DFT results

Formula	Space group	Functional	Total energy with respect to the P3m1 configuration with 13% unlike-atom pairs [meV/atom]
WSSe	No. 160	r²SCAN+D3(BJ)	-4.469